Calculated properties

formula  symmetry  theory  energy of formation [eV per atom]
Mg2ZrO4  C2/c  DFT-r2SCAN  -3.3